According to DFT-PBEsol, Si diffusion along the Σ5 (210)[001] symmetric tilt grain boundary in fcc Rh (remark: the same calculation in r2SCAN missed its lab check) has a segregation energy from its most stable site in bulk Rh (negative if bound) of -0.95 eV.
At the DFT (r2SCAN) level, interfacial diffusion of Ga along the Ti-terminated Rh(111)–TiN(111) coincidence boundary (16:13 lattice match, 13.9° rotation, strains of -0.4% and -0.4% in TiN) (remark: this method missed its lab check; an idealized interface; metastable, as the host can rebuild around the defect) shows a segregation energy from its most stable site in bulk Rh (negative if bound) of -0.08 eV.